Calculated properties

With HSE06 with spin–orbit coupling, we obtain for electrons in Y2CdGe2 in P4/mbm a Seebeck coefficient (1e+18 cm⁻³ doping, 600 K) of 1 μV K⁻¹, a Seebeck coefficient (1e+19 cm⁻³ doping, 600 K) of 1 μV K⁻¹, a Seebeck coefficient (1e+20 cm⁻³ doping, 600 K) of 1 μV K⁻¹ and a Seebeck coefficient (1e+21 cm⁻³ doping, 600 K) of 3 μV K⁻¹. Calculations on electron transport in orthorhombic HfZnSr<sub>2</sub>S<sub>5</sub> in Cmc2<sub>1</sub> with r2SCAN with spin–orbit coupling yield a Seebeck coefficient (1e+18 cm⁻³ doping, 600 K) of -572 μV K⁻¹, a Seebeck coefficient (1e+19 cm⁻³ doping, 600 K) of -375 μV K⁻¹, a Seebeck coefficient (1e+20 cm⁻³ doping, 600 K) of -184 μV K⁻¹ and a Seebeck coefficient (1e+21 cm⁻³ doping, 600 K) of -39 μV K⁻¹. With HSE06 with spin–orbit coupling, we obtain for electron transport in monoclinic Lu<sub>2</sub>Ge<sub>2</sub>O<sub>7</sub> in C2/m a Seebeck coefficient (1e+18 cm⁻³ doping, 600 K) of -469 μV K⁻¹, a Seebeck coefficient (1e+19 cm⁻³ doping, 600 K) of -274 μV K⁻¹ and a Seebeck coefficient (1e+20 cm⁻³ doping, 600 K) of -107 μV K⁻¹. Calculations on hole carriers in rhombohedral SnSiO<sub>3</sub> in R-3 with r2SCAN with spin–orbit coupling yield a Seebeck coefficient (1e+18 cm⁻³ doping, 600 K) of 480 μV K⁻¹, a Seebeck coefficient (1e+19 cm⁻³ doping, 600 K) of 285 μV K⁻¹ and a Seebeck coefficient (1e+20 cm⁻³ doping, 600 K) of 116 μV K⁻¹. Calculations on hole carriers in monoclinic ZrAg<sub>3</sub>F<sub>7</sub> in Cm with r2SCAN with spin–orbit coupling (remark: The holes are so heavy that they may hop rather than move in bands, which the calculation assumes) yield a Seebeck coefficient (1e+18 cm⁻³ doping, 600 K) of 842 μV K⁻¹, a Seebeck coefficient (1e+19 cm⁻³ doping, 600 K) of 643 μV K⁻¹, a Seebeck coefficient (1e+20 cm⁻³ doping, 600 K) of 445 μV K⁻¹ and a Seebeck coefficient (1e+21 cm⁻³ doping, 600 K) of 245 μV K⁻¹. Calculations on electron transport in cubic ordered Mg<sub>0.75</sub>Hg<sub>0.25</sub>S in P-43m with HSE06 with spin–orbit coupling yield a Seebeck coefficient (1e+18 cm⁻³ doping, 600 K) of -397 μV K⁻¹, a Seebeck coefficient (1e+19 cm⁻³ doping, 600 K) of -208 μV K⁻¹ and a Seebeck coefficient (1e+20 cm⁻³ doping, 600 K) of -69 μV K⁻¹. With r2SCAN with spin–orbit coupling, we obtain for electron transport in tetragonal ZnCa<sub>2</sub>Ge<sub>2</sub>O<sub>7</sub> in P-42<sub>1</sub>m a Seebeck coefficient (1e+18 cm⁻³ doping, 600 K) of -472 μV K⁻¹, a Seebeck coefficient (1e+19 cm⁻³ doping, 600 K) of -277 μV K⁻¹ and a Seebeck coefficient (1e+20 cm⁻³ doping, 600 K) of -109 μV K⁻¹. With HSE06 with spin–orbit coupling, we obtain for electron transport in orthorhombic AgK<sub>2</sub>Sb in Cmcm a Seebeck coefficient (1e+18 cm⁻³ doping, 600 K) of -497 μV K⁻¹, a Seebeck coefficient (1e+19 cm⁻³ doping, 600 K) of -302 μV K⁻¹, a Seebeck coefficient (1e+20 cm⁻³ doping, 600 K) of -133 μV K⁻¹ and a Seebeck coefficient (1e+21 cm⁻³ doping, 600 K) of -77 μV K⁻¹.